Simulation summary

formula & symmetry & case & functional & remark & result \\
\hline
Lu$_{3}$Co$_{2}$Zn & P4/mmm & - & PBEsol+SOC & - & N(E) within ~0.2 eV of E$_{F}$ 0.576 states/eV per atom; highest spin moment of any atom 0.447 μB; magnitude of the largest atomic orbital magnetic moment 0.041 μB \\
Ba$_{2}$AuNiSb$_{2}$ & P-6m2 & - & GAM & - & N(E) within ~0.2 eV of E$_{F}$ 0.742 states/eV per atom \\
A15 V$_{3}$Au & Pm-3n & under uniaxial strain of +0.5% in the [001] direction & r2SCAN & - & N(E) within ~0.2 eV of E$_{F}$ 1.597 states/eV per atom; energy relative to the unstrained structure 0.329 meV atom⁻¹; uniaxial stress σ (positive in tension) 1.668 GPa \\
Y$_{3}$RhAgPdGa$_{3}$ & P-6 & under uniaxial strain of +0.75% in the [11-20] direction & PBEsol & - & N(E) within ~0.2 eV of E$_{F}$ 0.781 states/eV per atom; energy relative to the unstrained structure 0.312 meV atom⁻¹; uniaxial stress σ (positive in tension) 0.538 GPa \\
Ti$_{3}$Pd$_{5}$ & P4/mmm & under uniaxial strain of -1.2% in the [100] direction & r2SCAN & - & N(E) within ~0.2 eV of E$_{F}$ 0.639 states/eV per atom; energy relative to the unstrained structure 0.454 meV atom⁻¹; uniaxial stress σ (positive in tension) -0.697 GPa \\
OsRuRh$_{8}$ & P2/m & -3% equibiaxial strain in (100) & vdW-DF-cx & doubtful: the average over energy may be far from the value at the Fermi level itself, and can even change the other way & N(E) within ~0.2 eV of E$_{F}$ 1.113 states/eV per atom \\
MoRu$_{4}$Cu & I422 & in the MoCo$_{4}$Cu lattice & PBEsol & - & N(E) within ~0.2 eV of E$_{F}$ 0.875 states/eV per atom \\
Nb$_{3}$ZnIn$_{2}$ & P4/mmm & - & r2SCAN & - & N(E) within ~0.2 eV of E$_{F}$ 0.400 states/eV per atom \\